Calculated properties

surface reaction HI* + O* → OH* + I* on the Co/Si-terminated CoSi(100) surface
functional: rev-vdW-DF2
remark: not checked against measurements
reaction energy (each species adsorbed separately): -1.22 eV

O vacancy in a stack of amorphous HfO2 and amorphous SiO2 between TiN(001) electrodes with 1.7 more O per nm², interface 2 (with the amorphous SiO2), 2.0 Å from the electrode's outermost plane, site with 1 Si + 1 Ti neighbours, 8.6×10¹³ per cm²
functional: LAK
remark: one site in one model
number of Bader electrons that the electrode gains from the defect: 0.22

hydrolytic Si–N scission mediated by aqueous HF in a Si(NH2)3-N(SiH3)2 cluster representing silicon nitride, 3 extra explicit H2O, [etchant] = 1 M, associative pathway
functional: ωB97M-V/SMD//B3LYP-D4
remark: this method missed its lab check
Gibbs energy of the third intermediate relative to the separated reactants (adduct, 25 °C): -64.5 kJ/mol
Gibbs energy of the fourth transition state relative to the separated reactants (Si-O forms, 25 °C): 12.1 kJ/mol
Gibbs energy of the fourth intermediate relative to the separated reactants (adduct, 25 °C): -7.0 kJ/mol
Gibbs energy of the fifth transition state relative to the separated reactants (2 H transfers, 25 °C): 2.4 kJ/mol
Gibbs energy of the fifth intermediate relative to the separated reactants (adduct, 25 °C): -75.9 kJ/mol
Gibbs energy of the sixth transition state relative to the separated reactants (2 H transfers, 25 °C): 15.8 kJ/mol

vacant O site near the boundary between non-crystalline SiO2 and non-crystalline InGaZnO4, distance to interface 1 = 6.4 Å, in a-InGaZnO4, neighbors 1 × Ga, 1 × In, 1 × Zn, EF − E_VBM(a-InGaZnO4) = 0, μ from the O2 molecule
functional: r2SCAN
remark: one site in one model; not checked against measurements
formation energy (charge +1): 2.57 eV
formation energy (charge 0): 3.88 eV

pristine TiN(100), surface Ti atom (bonded to 5 N, and to Cl of the adsorbate; 0.1 Å below the adsorbate-free surface's top heavy atom; one of 3 alike) beside intact adsorbed Si(nPr)Cl3, at a coverage of 0.86/nm²
functional: RPBE ΔSCF on r2SCAN+rVV10 geometries
remark: its lab check passed, but had no case like this; at best metastable, as a reacted form is lower; a bond of the surface opens
core-level Ti 2p3/2 binding-energy shift (relative to the substrate's own line): 0.06 eV

the second intermediate in the aqueous cleavage of the Si-O bond of SiF3-OSi(OH)2F (a cluster model of SiO2) by water (helped by H3PO4), 3 further explicit waters, etchant at 1 mol/L, associative path; at this point: adduct
functional: ωB97M-V/SMD//B3LYP-D4
Si-O Wiberg bond order (bond to the leaving group): 0.66
intrinsic atomic orbital charge on the central Si: 2.02 e
intrinsic atomic orbital charge on the leaving O: -1.02 e

PtAl (P213), off-center Cl on Pt's site
functional: r2SCAN + defect scattering theory
remark: not checked against measurements; only the initial slope, as a whole at.% may add far less
residual resistivity in the dilute limit: 265 μΩ cm per at.%

amorphous SiO2 surface bearing 4.1 OH groups per nm², reaction [C4H7O2]* + HfCp(NMe2)3 → NMe2* + [C4H7O2]Hf(C5H5)(NMe2)2 (HfCp(NMe2)3 = (cyclopentadienyl)tris(dimethylamido)hafnium) at a full inhibitor layer of butanoic acid (bound by nPrCOOH + OH* → C4H7O2* + H2O; 3.4 per nm²), less one molecule per cell,, 1.45 nm² surface unit cell, gas-phase pressure of 10 Pa
functional: transition-state theory on rev-vdW-DF2//r2SCAN+rVV10
remark: not checked against measurements; a higher saddle may lie on the way; an unconfirmed saddle; one patch of a glass that a learned potential made; the slab has a lower form; with estimated vibrations
log10 of the rate constant of the reaction from the adsorbed state in s⁻¹ (250 °C): -8.2

isolated slab with 8 metal-atom layers built from bulk ferroelectric Pca21 ZrO2 in the (011) orientation, polar axis [001], F-substituted surfaces, 2 O per 38 Å² on each face exchanged for 2 F apiece
functional: r2SCAN+rVV10
remark: not checked against measurements; it may have no barrier to the lower form; only metastable
mean bond length of F bound to 1 cation (at the polarization's negative face): 1.88 Å
mean Bader charge of F bound to 1 cation (at the polarization's negative face): -0.65 e
mean bond length of F bound to 2 cations (at the polarization's negative face): 2.15 Å
mean Bader charge of F bound to 2 cations (at the polarization's negative face): -0.77 e
mean bond length of O bound to 3 cations (at the polarization's negative face): 2.08 Å
mean Bader charge of O bound to 3 cations (at the polarization's negative face): -1.28 e

bare tungsten(110), reaction [C5H14NSi]* + AlMe3 → Me* + [C5H14NSi]AlMe2* (AlMe3 = trimethylaluminium) at a full inhibitor layer of (dimethylamino)trimethylsilane (bound by SiMe3(NMe2) → SiC5H14N* + ½ H2; 2.0 per nm²), supercell area of 1.48 nm²
functional: rev-vdW-DF2//r2SCAN+rVV10
remark: not checked against measurements; other bonds change too
reaction energy (from the separated reactants to the adsorbed products): -1.27 eV

isolated neutral S–Pt atom pair, lowest electronic state found, unrestricted calculation
functional: scalar-relativistic r2SCAN
expectation value of S² (0.3 Å apart): 0.00
expectation value of S² (0.35 Å apart): 0.00
expectation value of S² (0.4 Å apart): 0.00
expectation value of S² (0.45 Å apart): 0.00
expectation value of S² (0.5 Å apart): 0.00
expectation value of S² (0.6 Å apart): 0.00

Cp adsorbed on Mo(110)
functional: RPBE//rev-vdW-DF2
remark: the same calculation in rev-vdW-DF2 missed its lab check
formation energy (against CH4(g) and H2(g)): 5.33 eV

interstitial N at the RuAl(110)/Ti(0001) coincidence interface, area per solute 1.26 nm², surface cell ratio 10:18, relative rotation 5.3°, residual Ti strain -2.2% / -4.2%
functional: RPBE
remark: the same calculation in r2SCAN missed its lab check; an idealized interface, with no sites tried inside the Ti; the conductor would break within itself first
Rice-Wang change in the work of separation per solute atom (negative if embrittling) (solute on the RuAl fracture surface): 0.73 eV

Cu (Fm-3m, cubic), vacancy-mediated jump of one W solute atom into an adjacent vacant Cu site, migration path of 2.53 Å, initial-to-final site vector (0, 0.5, 0.5) in crystal coordinates
functional: RPBE
remark: not checked against measurements
energy barrier: 0.85 eV

Si(100)-(2×1) surface with every dimer terminated by one H per atom, loaded with 1.7 HF/nm², cell area 1.18 nm²
functional: RPBE//r2SCAN+rVV10
remark: a rebuilt layer, which a real surface needn't reach; r2SCAN+rVV10 missed its lab check on level shifts
shift of the vacuum level from the unmodified surface (against the potential deep in the slab): 0.20 eV

β-Si3N4 (P63/m), C on N's site, charge 0, spin 1/2, on the N site with 3 Si at a mean 1.73 Å, about C3h symmetry, nucleus: C with 3 Si at 1.81 Å, part of the defect and with the most spin
functional: r2SCAN on HSE06 geometries
net spin on the atom (in its Voronoi cell): 0.723 electrons